Calculated properties

Task: estimate the HSE06@PBE result for magnesium zinc selenide (MgZnSe2) (P3m1, trigonal) (+2.25% [0001] uniaxial strain, lateral dimensions fixed).
Answer: theoretical bandgap energy 2.54 eV

Q: What does PBE give for ScGaO3 (R32)?
A: The density is 4.911 g/cm³, the average nearest-neighbor distance ⟨d_NN⟩ is 2.012 Å, the a is 5.200 Å, the length of lattice vector c is 14.09 Å and the avg. NN distance at the Ga site (6 neighbors) is 2.050 Å.

Q: What does PBEsol give for Nb2CSi (R-3m)?
A: The N(E) within ~0.2 eV of E_F is 0.679 states/eV per atom and the average Fermi velocity is 4.895 10⁵ m/s.

Q: What does LDA give for chromium iron nickel carbide (Cr3Fe3Ni2C2) (P-4m2, tetragonal)?
A: The N(E) within ~0.2 eV of E_F is 1.277 states/eV per atom, the spin polarisation near the Fermi level is -16.72 % and the largest local spin magnetic moment μ_spin is 1.466 μB.